First-principles data

At the r²SCAN+rVV10 level, the band of the Si-N stretch of NH2 bonded to Si (3 modes per cell) at the reacting site before the step N-H* + Hf(NEtMe)4 → N-Hf(NEtMe)3* + HNEtMe on α-cristobalite SiO2(101) with 4.9 NH2 per nm² (1.6 nm² cell) (remark: such values missed their lab check in r2SCAN+rVV10; one of several forms of this termination) shows a harmonic band position averaged over modes with intensities as weights of 891 cm^-1 and a ν̃_harm with H replaced by ²H of 848 cm^-1.